* In2Al2NP3 (Pmm2): r2SCAN+SOC calculated electronic band gap 0.49 eV